Computed values

1. Ca2TaWO6 [No. 14]: r2SCAN+U elastic modulus c44 77.7 GPa, elastic modulus c55 64.0 GPa, elastic modulus c66 119 GPa, elastic modulus c15 -6.0 GPa, elastic modulus c25 -12.1 GPa, elastic modulus c35 26.1 GPa
2. CrON [C2/m]: r2SCAN elastic modulus c44 195 GPa, elastic modulus c55 228 GPa, elastic modulus c66 162 GPa, elastic modulus c15 64.7 GPa, elastic modulus c25 15.7 GPa, elastic modulus c35 6.1 GPa
3. Hf6GeSb2 [No. 189]: r2SCAN elastic modulus c11 223 GPa, elastic modulus c12 104 GPa, elastic modulus c13 85.1 GPa, elastic modulus c33 202 GPa, elastic modulus c44 71.2 GPa
4. Pb3O4 [No. 55]: r2SCAN elastic modulus c44 20.6 GPa, elastic modulus c55 11.6 GPa, elastic modulus c66 23.4 GPa
5. BaMg4In2 [No. 136]: r2SCAN (remark: elastically unstable) elastic modulus c11 -4.9 GPa, elastic modulus c12 82.1 GPa, elastic modulus c13 24.9 GPa, elastic modulus c33 72.1 GPa, elastic modulus c44 21.8 GPa, elastic modulus c66 17.2 GPa
6. SrAuSn [Pnma]: r2SCAN elastic modulus c44 40.6 GPa, elastic modulus c55 31.2 GPa, elastic modulus c66 28.1 GPa
7. Ho3Co2Ge4 [No. 12]: r2SCAN elastic modulus c44 55.5 GPa, elastic modulus c55 53.7 GPa, elastic modulus c66 82.3 GPa, elastic modulus c15 8.0 GPa, elastic modulus c25 10.4 GPa, elastic modulus c35 -17.8 GPa
8. La2Fe2Ge2N [No. 12]: r2SCAN elastic modulus c44 67.3 GPa, elastic modulus c55 36.5 GPa, elastic modulus c66 48.9 GPa, elastic modulus c15 -4.4 GPa, elastic modulus c25 6.9 GPa, elastic modulus c35 -23.4 GPa
9. CuH4P2O6 [No. 14]: r2SCAN elastic modulus c44 18.2 GPa, elastic modulus c55 11.9 GPa, elastic modulus c66 30.2 GPa, elastic modulus c15 -9.7 GPa, elastic modulus c25 -10.7 GPa, elastic modulus c35 -0.2 GPa
10. HgIn4P4S [No. 160]: r2SCAN+rVV10 elastic modulus c11 114 GPa, elastic modulus c12 46.9 GPa, elastic modulus c13 42.1 GPa, elastic modulus c33 127 GPa, elastic modulus c44 25.7 GPa, elastic modulus c14 -10.6 GPa
11. Ca2CuPdN2 [No. 47]: r2SCAN elastic modulus c44 35.2 GPa, elastic modulus c55 39.5 GPa, elastic modulus c66 31.1 GPa
12. Ir2CoSi [No. 63]: r2SCAN elastic modulus c44 119 GPa, elastic modulus c55 114 GPa, elastic modulus c66 77.6 GPa